Calculated properties

r2SCAN meta-GGA predicts that PbK₂GeBr₆ [R3, No. 146] has a mean electron effective mass of 0.65 electron masses. PBEsol+D3 predicts that BaCsCl₃ [P4/mbm, No. 127] has a mean electron effective mass of 0.42 electron masses. DFT (PBEsol) gives ZnCdSi₂Sb₃P [P1, No. 1] (remark: doubtful) a mean electron effective mass of 0.19 electron masses. DFT (PBEsol) gives K3NaS4O10 [Pm] a mean electron effective mass of 2.63 electron masses. r2SCAN meta-GGA gives Zn₅BeSe₆ [P3m1, No. 156] a mean electron effective mass of 0.15 electron masses. r2SCAN meta-GGA gives Bi₄As₂Se₃S [Cm, No. 8] (remark: doubtful) a mean electron effective mass of 0.19 electron masses. r2SCAN meta-GGA predicts that GaRbGe [P6₃/mmc, No. 194] has a mean electron effective mass of 0.26 electron masses. mBEEF gives MgZrTiO5 [Cmc21] a mean electron effective mass of 2.53 electron masses.